Simulation summary

wurtzite MgSe (space group P63mc, #186) | r2SCAN+rVV10, for one domain at 0 K | size of the longitudinal piezoelectric coefficient d along c 11.1 pC/N
Cu2Al2TeSe3 (space group C2, #5) | r2SCANh (remark: without LO-TO splitting) | highest zone-center phonon frequency 365 cm-1
rutile SnO2 (space group P42/mnm, #136) | r2SCAN with independent particles and HSE06's gap, where absorption reaches 1 per μm (remark: 0.79 eV above the gap) | photon energy at which absorption reaches 1 per μm 3.72 eV
Ra5Nb2O10 (001) surface (space group Cmc21, #36) | r²SCAN (remark: may be polar) | surface energy 1.10 J/m2
MgRu2O6 (space group P42/mnm, #136) | r²SCAN | shear modulus 86 GPa | Young's modulus 226 GPa
MnFe4Ga (space group P-3m1, #164) | r2SCAN, for the best-conducting or the mean polarisation (remark: above a zero of ε1 at 2.82 eV that is too damped to count) | energy of the lowest plasmon for the best-conducting or the mean polarisation 15.81 eV
InGeTe (space group R-3m, #166) | HSE06 with spin-orbit coupling where it matters, over all directions | mean electron effective mass 0.06 m_e
MnVO4 (space group C2/c) | r2SCAN+U | shear modulus 50 GPa | Young's modulus 122 GPa